First-principles data

| Compound | Symmetry | Case | Functional | Calculated smallest valence-to-conduction band gap at the same k-point [eV] | Energy relative to the unstrained structure [meV/atom] | Axial stress under uniaxial loading (tensile positive) [GPa] | expt. |
|---|---|---|---|---|---|---|---|
| LiInTe2 (lithium indium telluride) | P-3m1 | +0.75% [11-20] uniaxial strain | HSE06 | 1.512 | 0.234 | 0.368 | unstrained LiInTe2 (chalcopyrite, I-42d): band gap 1.46 eV |